First-principles data

- isolated neutral W–Tl atom pair, energetically lowest electronic state obtained: scalar-relativistic r2SCAN HOMO energy at 1 Å -4.29 eV, HOMO energy at 1.1 Å -4.59 eV, HOMO energy at 1.2 Å -4.32 eV, HOMO energy at 1.3 Å -4.41 eV, HOMO energy at 1.4 Å -4.41 eV, HOMO energy at 1.5 Å -4.36 eV
- splitting of surface-bound Mo(NH2)Cl4 into surface-bound Mo(NH2)Cl3 and one chlorine adatom on the (001) face of beta-Mo2N terminated by molybdenum and nitrogen: harmonic transition-state theory on rev-vdW-DF2 (remark: this method missed its lab check on barriers) log10 k_f(200 °C) in s⁻¹ 10.1, log10 k_f(300 °C) in s⁻¹ 10.6, log10 k_f(400 °C) in s⁻¹ 10.9, 300 °C reverse rate constant per site at unit coverages, log10(k/s⁻¹) 3.9